{"formula": "bare Si₀.₅Ge₀.₅(100) slab with surface dimers buckled in a p(2 × 2) pattern", "case": "surface Si atom (bonded to 3 Ge, and to C of the adsorbate; 0.4 Å below the adsorbate-free surface's top heavy atom) beside reacted GaMe3 (split into C2H6Ga (on Ge) and CH3 (on Si)), θ = 0.82 nm⁻²", "xc": "HSE06 ΔSCF on r2SCAN+rVV10 geometries", "remark": "its lab check passed, but had no case like this; one random arrangement of the alloy; other products may be lower", "Si 2p3/2 core-level binding energy (CLBE, from the surface's pre-adsorption vacuum level, aligned to one measured peak) [eV]": 104.33, "XPS chemical shift of Si 2p3/2 from the substrate component [eV]": 0.11}
{"formula": "Ta₃N₅ with an amorphous structure", "case": "one N2 molecule, most stable site in a single supercell, center 2.24 Å from the nearest unperturbed host atom, shortest guest–host distance d(N–Ta) = 2.20 Å", "xc": "r2SCAN+rVV10", "remark": "not checked against measurements; a learned potential made the glass; bonds of the glass change; for the intact gas, which may also react with the glass", "E(host + dissolved gas) − E(host) − E(free gas) [eV]": 1.39, "zero-point vibrational energy (ZPVE) correction to the solution energy [eV]": 0.08}
{"formula": "GaN capped with SiO₂ on its polar surfaces", "case": "Ga atom (bonded to 3 N at 1.93 to 1.94 Å; 1.9 Å from the defect's centre; 3.4 Å into the GaN from the interface at the Ga face (0001) of GaN) at an N vacancy (charge +1; 3.9 Å into the GaN from the interface at the Ga face (0001) of GaN) in a stack", "xc": "r2SCAN ΔSCF on HSE06 geometries", "remark": "atoms' shifts narrowly missed their lab check; one small model of the interface", "Ga 2p chemical shift relative to the same atom in the absence of the defect [eV]": 0.51}
{"formula": "α-Al₂O₃(0001) (hydroxylated, bridging OH: 15.3 nm⁻²)", "case": "band of the symmetric Hf-O stretch of O bonded to two Al and Hf (mixed with the Al-O stretch of O bonded to two Al and Hf; skeletal bend at Al bonded to six O; one mode per cell) at the reacting site after the step O-H* + O-Hf(OH)3* → (O)2Hf(OH)2* + H2O (earlier: HfCl4 binds at O-H and loses Cl as HCl, then H2O replaces the grafted group's Cl with OH, releasing HCl (three times)), 1.4 nm² surface cell", "xc": "r2SCAN+rVV10", "remark": "not checked against measurements; the product may have lower forms", "surface-normal component of the infrared intensity per cell [km/mol]": 58}
{"formula": "Ge dangling bond with mixed back-bonding (two Si, one Ge) near SiO₂-covered relaxed Si₀.₂₅Ge₀.₇₅(001)", "case": "0.9 Å into the Si0.25Ge0.75 from interface 1, total charge 0, reaction: Ge-H + H′2 → Ge-H′ + HH′", "xc": "r2SCAN+rVV10", "remark": "one path at one site in one model; the same calculation in HSE06 missed its lab check", "initial-state energy relative to the isolated neutral passivated site and gas-phase H₂ [eV]": -0.10, "transition-state energy relative to the isolated neutral passivated site and gas-phase H₂ [eV]": 2.88}
{"formula": "gas-phase dissociative electron attachment e⁻ + PdCpH → PdH + Cp⁻", "xc": "PBE0-D3(BJ)//ωB97X-D3(BJ)", "remark": "not checked against measurements", "thermochemical reaction threshold ΔE(0 K) [eV]": 0.21}
{"formula": "dissociation of adsorbed BBr₃ into adsorbed BBr₂ and Br on Mo(111)", "xc": "harmonic transition-state theory on optB88-vdW//rev-vdW-DF2", "remark": "the same calculation in rev-vdW-DF2 missed its lab check on barriers", "log10 of the reverse reaction rate per site in s⁻¹ at unit coverages and 300 °C": 5.5}
{"formula": "ordered In₀.₁₂₅Al₀.₈₇₅N", "sg": "Cm, no. 8", "case": "interstitial silicon, ordered alloy", "xc": "HSE06", "remark": "a lower state may be missing; the host's gap may be too narrow; this method missed its lab check", "charge-state transition level (2+/0) referenced to the VBM [eV]": 3.31, "charge-state transition level (2+/0) under the CBM [eV]": 1.23}
{"formula": "rutile TiO2 with 1 Ce for Ti in 16 formula units", "case": "stress-free, space group Cm, the ideal rutile cell's axes a ≤ b", "xc": "r2SCAN+rVV10", "remark": "not checked against measurements; the rutile cell can't hold a distortion that may lower it", "unit-cell dimension a [angstrom]": 4.613, "lattice constant b [angstrom]": 4.614, "cell length c [angstrom]": 2.999, "V_cell/Z [Å³]": 31.91, "largest cell-angle deviation Δθ_max from 90° [degrees]": 0.6}
{"formula": "amorphous oxide of In and Ga in the atomic ratio 3:1", "case": "O atom (bonded to 2 In and 1 Ga; 2.84 Å from the defect) at an O vacancy (charge 0; the missing O was bonded to 2 In and 2 Ga; nearest metals Ga at 1.7 Å, In at 2.3 Å, Ga at 2.4 Å, In at 2.5 Å and Ga at 3.5 Å)", "xc": "HSE06 on r2SCAN geometries", "remark": "such values missed their lab check; a learned potential made the glass; the structure isn't a minimum in HSE06; it may ionize in a larger cell", "NQCC C_Q for ¹⁷O [MHz]": 5.88}
{"formula": "P diffusing outward at the W(110) surface", "case": "1.8 P atoms/nm², from the most stable site 2.15–4.3 Å below the surface to the most stable surface site", "xc": "BEEF-vdW on rescaled rev-vdW-DF2 geometries", "remark": "not checked against measurements; the saddle leads to a state with a displaced host atom; not the effective barrier, as the route passes a lower minimum that would trap the atom", "energy of the saddle point relative to the starting site, without zero-point energy [eV]": 0.11}
{"formula": "clean rutile-type SnO₂(110)", "case": "etch step NF3(g) → 2 F (each on 1 Sn) + NF (on 1 O) (NF3 breaking its N-F bond), cell area 1.29 nm²", "xc": "r2SCAN+rVV10", "remark": "sensitive to the slab's thickness; so low a frequency is only rough", "lower bound on the magnitude of the TS imaginary frequency [1/cm]": 136}
{"formula": "reaction Si₃H₈* + F* → SiH₃SiH₂SiH₂* + HF* on Si-terminated TaSi₂(101̄2) precovered with 15.7 F per nm²", "case": "supercell area of 1.53 nm²", "xc": "optB88-vdW//rev-vdW-DF2", "remark": "not checked against measurements; the surface itself rearranges; the layer rearranges into a lower form than its reference; an adsorbed state may be short-lived; it may split as it lands; the layer rearranges into a higher form than its reference, and a lower one may exist; the layer has a lower arrangement that the search missed; the search may have missed a lower arrangement of the layer; may include a further rebuilding of the surface", "ΔE of reaction with adsorbates at infinite separation [eV]": 1.70}
{"formula": "clean (111) surface of platinum", "case": "surface Pt atom (bonded to H and 9 Pt, and to Si of the adsorbate; 0.1 Å above the adsorbate-free surface's top heavy atom) beside reacted SiH3(NiPr2) (split into C6H14NSi (on Pt) and 3 × H (on Pt)), θ = 0.94 nm⁻²", "xc": "r2SCAN on r2SCAN+rVV10 geometries", "remark": "other products may be lower", "ground-state Bader charge of Pt [e]": -0.39, "Bader charge on Pt in the core-hole state, including the charge of the hole [e]": -0.24}
{"formula": "Co(0001)-supported Sb4 cluster", "case": "lowest-energy geometry found, no chemical reaction with the support", "xc": "r2SCAN+rVV10", "remark": "this method missed its lab check; a larger cell may hold a lower, longer shape", "per-atom dissociation energy of the supported cluster into isolated adatoms [eV]": 0.08, "ΔE for detaching one adatom to infinite separation on the surface [eV]": 0.13, "Eb = (E_slab + n E_atom − E_cluster/slab)/n [eV]": 4.06, "dissociation energy into adsorbed 2-atom and 2-atom clusters [eV]": 0.14}
{"formula": "α-cristobalite SiO₂(101) at a hydroxyl coverage of 4.9 nm⁻² (one OH per silanol Si)", "case": "reaction O-H* + Mg(EtCp)2 → O-Mg(EtCp)* + EtCpH (first ligand exchange), cell area 1.63 nm²", "xc": "HSE06-D3(BJ)//r2SCAN+rVV10", "remark": "not checked against measurements", "net energy change from isolated reactants to isolated products [eV]": -0.35, "reaction energy ΔE at the best site sampled, with reactants and products at infinite separation [eV]": -1.08, "reaction energy ΔEr before product desorption, referenced to the separated reactants [eV]": -1.44, "ΔE for desorption of the volatile product [eV]": 1.10}
{"formula": "hydroxylated monoclinic ZrO2(-111), with 4.5 bridging OH per nm²", "case": "surface Zr atom (bonded to 6 O and H; 1.8 Å below the adsorbate-free surface's top heavy atom) beside intact adsorbed SiH2(NHtBu)2, coverage 0.75 per nm²", "xc": "r2SCAN on r2SCAN+rVV10 geometries", "remark": "a bond of the surface opens", "ground-state Bader charge of Zr [e]": 2.60, "Bader charge on Zr in the core-hole state, including the charge of the hole [e]": 2.63}
{"formula": "the reaction MoH2Cp2* → MoH2(Cp)* + (Cp)* on Si-terminated tetragonal MoSi2(112) precovered with 6.1 Cl per nm²", "case": "1.65 nm² cell", "xc": "RPBE//rev-vdW-DF2", "remark": "the surface itself rearranges; the layer rearranges into a higher form than its reference, and a lower one may exist; the search may have missed a lower arrangement of the layer; may include a further rebuilding of the surface; DFT didn't follow the whole path; it binds differently on the clean surface; the clean surface's value is doubtful", "transition-state destabilisation relative to the clean surface, both energies referenced to the gas (positive = less stable) [eV]": 3.36}
{"formula": "SnF₄(001) surface", "case": "reaction Sn(tfac)3* + F* + Htfac(g) → Sn(tfac)4* + HF(g) (tfac = trifluoroacetylacetonate) at a top Sn atom (originally bonded to 6 F), 1.65 nm² supercell", "xc": "HSE06-D3(BJ)//r2SCAN+rVV10", "remark": "not checked against measurements; a state is an ion pair, not a neutral adsorbed molecule; a state may be metastable; crowded by its periodic images", "ligand-uptake reaction energy [eV]": -0.07}
{"formula": "bare Au(111)", "case": "band of the rock of CH3 bonded to N (the 2nd highest in wavenumber of 4 such; one mode per cell) at the reacting site after the step SiMe3(NMe2) → SiMe3* + NMe2*, 1.2 nm² cell", "xc": "PBEsol", "remark": "not checked against measurements; the real surface's full reconstruction is left out; the product may have lower forms", "surface-normal component of the infrared intensity per cell [km/mol]": 0.0}
{"formula": "MgZnSe2", "sg": "P-4m2", "case": "Er on Zn's site, an ordered alloy", "xc": "r2SCAN+rVV10 with HSE06 band edges + a hydrogenic model with r2SCAN's band mass", "remark": "the host's gap may be too narrow; this method missed its lab check; 4f levels left out", "charge-state transition level (+/0) referenced to the VBM [eV]": 2.90, "charge-state transition level (+/0) under the CBM [eV]": 0.04}
{"formula": "Co5 cluster adsorbed on clean alpha-MoO₃(010)", "case": "adsorbed without reacting with the surface", "xc": "PBEsol", "remark": "the same calculation in r2SCAN+rVV10 missed its lab check; an atom lies within the surface; may include a change of the surface itself; the flat form isn't level", "flat-lying to heaped or upright conversion energy [eV]": 0.39}
{"formula": "B1 magnesia", "case": "cobalt dopant on a magnesium site, charge +2, spin 1/2, about D3d symmetry, nucleus: O with 6 Mg at 2.09 to 2.12 Å, 3.62 Å from the atom with the most spin, mean of 6 alike", "xc": "HSE06", "isotropic ¹⁷O HFCC [MHz]": -0.28, "anisotropic ¹⁷O hyperfine coupling constant b (A∥ = a + 2b) [MHz]": -0.28, "¹⁷O NQCC [MHz]": -0.02, "net unpaired spin inside the atomic Voronoi polyhedron [electrons]": 0.001, "p-orbital spin population in the atom's PAW sphere [electrons]": 0.001}
{"formula": "NH₂/NH-terminated β-Si₃N₄(0001) (6.0 NH₂ nm⁻², 6.0 NH nm⁻²)", "case": "reaction N-ZrCl3* + NH3 → N-ZrCl2(NH2)* + HCl (co-reactant's ligand exchange; following N-H* + ZrCl4 → N-ZrCl3* + HCl; the grafted Zr is bonded to one N and three NH2 of the surface), 1.50 nm² supercell", "xc": "RPBE//r2SCAN+rVV10", "remark": "r2SCAN+rVV10 missed its lab check on barriers; the saddle may be that of another motion", "activation energy (largest minimum-to-saddle rise) [eV]": 1.52, "TS energy vs. separated reactants [eV]": 1.32}
{"formula": "m-hafnia", "case": "tungsten dopant on a hafnium site complexed with a vacancy on the hafnium sublattice, N↑ − N↓ equivalent to 1 μB at q = +1 and 0 μB at q = 0, higher-lying local minimum at q = 0", "xc": "DD-r2SCAN", "remark": "one charge is never the lowest (negative U); from an extrapolated curve; such barriers missed their lab check, and real ones can be far lower", "classical activation energy for electron capture at charge +1, from the CC diagram [eV]": 1.93}
{"formula": "parallel bilayer of GaSe-type AlSe on GaSe in AbbA BccB stacking", "case": "stacking order: bottom → top, anions: uppercase, in-plane lattices: strained to match", "xc": "optB86b-vdW", "remark": "not checked against measurements", "energy of the valence band top measured from the vacuum level above [eV]": -5.684, "E_CBM − E_vac (top side) [eV]": -4.053}
{"formula": "amorphous In-Ga-Zn oxide (In:Ga:Zn = 1:2:1)", "case": "O atom (bonded to 1 In, 2 Ga and 1 Zn; 3.75 Å from the defect) at an O vacancy holding two H (charge +2; as one H on metal and a hydroxyl; the missing O was bonded to 2 Ga and 1 Zn; nearest metals Ga at 1.6 Å, Zn at 2.7 Å, Ga at 2.8 Å, Ga at 2.8 Å and Ga at 3.1 Å)", "xc": "HSE06 on r2SCAN geometries", "remark": "such values missed their lab check; a learned potential made the glass", "NQCC C_Q for ¹⁷O [MHz]": -1.18}
{"formula": "LaCl₃(101̄0) surface", "case": "reaction La* + 3 Cl* + en(g) → La vacancy + LaCl3(en)(g) (en = ethylenediamine) at a top La atom (originally bonded to 8 Cl), 1.96 nm² supercell", "xc": "ωB97M-V//r2SCAN+rVV10", "remark": "not checked against measurements", "overall reaction energy per atom removed [eV]": 3.25}
{"formula": "ordered In₀.₅Al₀.₅P", "sg": "P4̄m2, no. 115", "case": "lead dopant on an indium site", "xc": "r2SCAN", "number of unpaired spins in charge state +1": 0.0, "number of unpaired spins in charge state 0": 1, "number of unpaired spins in charge state -1": 0.0, "Pb local moment for q = 0 (PAW sphere) [Bohr magnetons]": 0.11}
{"formula": "bare Ge(100), with buckled dimers (p(2×2))", "case": "band of the symmetric C-H stretch of CH3 bonded to N (5 modes per cell) at the reacting site after the step Hf(NMe2)4 → Hf(NMe2)3* + NMe2*, 1.3 nm² cell", "xc": "rev-vdW-DF2", "remark": "not checked against measurements; the product may have lower forms", "surface-normal component of the infrared intensity per cell [km/mol]": 100}
{"formula": "the aqueous conversion of [Co(H2PO4)3(H2O)3]⁻ (octahedral, quartet, ligand bound by 3 phosphoryl O, protonated at phosphoryl O ×6) to [Co(H2PO4)3(H2O)2]⁻ (trigonal bipyramidal, quartet, ligand bound by 3 phosphoryl O, protonated at phosphoryl O ×6)", "case": "balanced by liquid water; ligand, in any protonation state: phosphate", "xc": "LC-ωPBE-D3(BJ)/SMD//B3LYP-D4 with no outer waters", "remark": "not checked against measurements", "ΔG° at 25 °C [kJ mol⁻¹]": 13.7}
{"formula": "amorphous InGaZnO_x (In/Ga/Zn molar ratio 1/4/1)", "case": "O atom (neighbours Ga at 1.83 Å (which has 4 O), Ga at 1.92 Å (5 O), Ga at 1.98 Å (5 O)), quenched structure 1, no defects, broadening of 1 eV, energy axis shifted so the ZnO peak matches experiment", "xc": "r2SCAN with half a core hole", "remark": "such values missed their lab check; a learned potential made the glass", "oxygen K-edge XAS onset (0.25 Mb cross-section threshold) [eV]": 532.47, "centre of gravity of the oxygen K-edge X-ray absorption spectrum over 528–548 eV [eV]": 539.51, "oxygen K-edge absorption peak energy (1st of 4 peaks) [eV]": 536.2, "position of the 2nd of 4 oxygen K-edge absorption peaks [eV]": 539.0, "O K-edge photoabsorption peak location (no. 3 of 4) [eV]": 542.1, "energy of the 4th of 4 peaks in the oxygen K-edge X-ray absorption spectrum [eV]": 545.8}